Computed values

r2SCAN+rVV10 and r2SCAN run on copper gallium telluride CuGa5Te8 [C2] finished: hole Frohlich coupling = 0.293, hole polaron binding = 6.5 meV, mean longitudinal polar phonon = 22 meV
DFT (r2SCAN) run on YZnPO [R-3m] finished: hole Frohlich coupling = 0.954, hole polaron binding = 50 meV, hole polaron mass = 0.57 m_e, mean longitudinal polar phonon = 50 meV